Calculated properties

* Sc3Ni4Zn2 [C2/m]: r2SCAN volume 14.6 Å³/atom
* Ni3Ge4 [R-3m]: PBEsol volume 14.2 Å³/atom
* Au2Sn [Fm-3m]: HSE06 volume 22.3 Å³/atom
* Mg3IrAu2 [P4/mmm]: r2SCAN volume 16.5 Å³/atom
* CdIn2SnAs3P [Cm], Cm ordering, 50% unlike pairs: r2SCAN volume 27.8 Å³/atom
* V4CuAgGa2 [Pm]: r2SCAN volume 14.0 Å³/atom
* ZnHfSe3 [R-3], P = 6 GPa: PET-OMat-S (machine-learned potential) volume 21.6 Å³/atom
* MoIr2Co [Cmcm]: MACE-MPA-0 (machine-learned potential) volume 13.7 Å³/atom